With PBE+rVV10L, we obtain for cubic lead(II) titanate (space group Pm-3m, No. 221) (input space group Pmmm, No. 47) an energy relative to the P4mm phase of 22.89 meV per atom.